First-principles data

MgSnO2 [P4mm] was studied in PBE+D3(BJ), where its average electron effective mass equals 0.51 mₑ.

hafnium germanate [Cmmm] was studied in LDA (VWN), where its average electron effective mass equals 0.32 mₑ.